First-principles data

formula  system  method  remark  result
amorphous Al₂O₃ film surface with an areal OH density of 7.2/nm²  reaction O-H* + MoO2Cl2 → O-MoO2Cl* + HCl at a full inhibitor layer of bis(dimethylamino)dimethylsilane (bound by SiMe2(NMe2)2 + H* → SiC4H12N* + C2H7N; 1.8 per nm²), less one molecule per cell,, at a gas pressure of 10 Pa, in a 1.11 nm² simulation cell  transition-state theory on rev-vdW-DF2//r2SCAN+rVV10  not checked against measurements; one patch of a glass that a learned potential made; the slab has a lower form; with estimated vibrations  log₁₀ of the net reaction rate per surface site (s⁻¹) at 250 °C, side reactions ignored 4.2; log₁₀ of the net reaction rate per surface site (s⁻¹) at 400 °C, side reactions ignored 3.7; log₁₀ of the net reaction rate per surface site (s⁻¹) at 550 °C, side reactions ignored 3.0
peroxy linkage formed by self-trapped holes (charge state +2) in an amorphous oxide of In and Ga in the atomic ratio 3:1  within a few Å of an O site at E_V, initial d(O–In) = 2.01, 2.09, 2.11 Å  HISS  a learned potential made the glass; not checked against measurements, and a related check on crystals missed; one site in one model  E_c − ε(0/+2) 1.58 eV; ε(0/+2) − E_v 1.67 eV
asymmetric 46.8° grain boundary (1 -12 8)/(14 -3 2) (Σ19) in fcc Rh  -  PBEsol + Landauer transport  the same calculation in r2SCAN missed its lab check  resistance-area product 0.338 fΩ m²; average electron reflection coefficient, incident from the (1 1̄2 8) grain 43.8 %; average electron reflection coefficient, incident from the (14 3̄ 2) grain 44.6 %; Landauer conductance per unit area 1.306 ×10¹⁵ S/m²
amorphous SiO2 with 4.1 OH per nm²  reaction O-H* + HfCp2Me2 → O-Hf(C5H5)2Me* + CH4 (HfCp2Me2 = bis(cyclopentadienyl)dimethylhafnium) at a full inhibitor layer of bis(dimethylamino)dimethylsilane (bound by SiMe2(NMe2)2 + H* → SiC4H12N* + C2H7N; 2.1 per nm²), less one molecule per cell,, 1.45 nm² cell, gas at 10 Pa  transition-state theory on optB88-vdW//r2SCAN+rVV10  not checked against measurements; one patch of a glass that a learned potential made; the reference layer relaxed to a lower form; the slab has a lower form; with estimated vibrations  Arrhenius parameter E_a for the rate constant from the adsorbed state at 250 °C 0.77 eV; log10(k/s⁻¹) from the adsorbed state at 250 °C 4.9; log10 of the back-reaction rate constant in s⁻¹ at 250 °C -10.2; activation energy from the local Arrhenius slope for gaseous product desorption at 250 °C 0.08 eV; base-10 logarithm of the product desorption rate constant in s⁻¹ at 250 °C 11.8; log10 of the reactive uptake coefficient at 250 °C -3.4